Computed values

At the r²SCAN molecular dynamics level, the recoil ejection of O from the surface of initially clean Al(111) with 4.8 O atoms added per nm² (0.83 nm² slab at 0 K, O launched at 9.763 eV along the outward normal from 0.01 Å below the top atom, 3 bonds to substrate Al, single run) shows a restoring force on O at 60.09 fs of 0.78 eV/Å, a restoring force on O at 76.22 fs of 0.48 eV/Å, a restoring force on O at 94.17 fs of 0.26 eV/Å and a restoring force on O at 115.17 fs of 0.24 eV/Å.